First-principles data

Task: estimate the r²SCAN+rVV10 result for a surface Ta atom (bonded to 3 N, and to O of the adsorbate; level with the adsorbate-free surface's top heavy atom; one of 6 alike) beside reacted RuO4 (split into Ru (on Ta) and 4 × O (on Ta)) on bare θ-TaN(0001), ending in Ta (coverage 1.12 per nm²) (remark: the surface is metastable, as it has a lower form; other products may be lower).
Answer: shortest bond length Ta-N 2.21 Å, longest bond length Ta-N 2.26 Å and bond length Ta-O (to the adsorbate) 2.03 Å

Task: estimate the r²SCAN+rVV10 result for a Ta atom (bonded to 5 N, and to O of the surface) of intact adsorbed Ta(NMe2)5 on amorphous Al₂O₃ bearing 7.2 OH groups per square nanometer (adsorption density 0.45 nm⁻²) (remark: one small patch, and a learned potential made the glass; the surface is metastable, as it has a lower form; partly dissociated, with a bond stretched by over 18%; at best metastable, as a reacted form is lower; a bond of the surface opens).
Answer: shortest bond length Ta-N 2.01 Å, longest bond length Ta-N 2.37 Å, bond length Ta-O (to the surface) 2.10 Å and height above the adsorbate-free surface's top heavy atom 1.4 Å